DFT results

With HSE06, we obtain for Tl3SbS4 in P-1 a theoretical minimum direct energy gap of 2.21 eV. Calculations on CaGeSb2 in P4/mmm with PBEsol yield a formation energy of -0.4 eV per atom.